DFT results

crystal	functional	nearest Cu neighbor distance at the minimum-energy binding site [Å]	elevation above the unadsorbed surface's outermost atom at the energetically lowest site [Å]	Bader charge in the most favourable adsorption site [e]	magnitude of the adatom's Hirshfeld magnetic moment (spin only) at the lowest-energy site [μ_B]
single Ge atom adsorbed on Cu(100)	r2SCAN+rVV10	2.37	1.53	0.06	0.00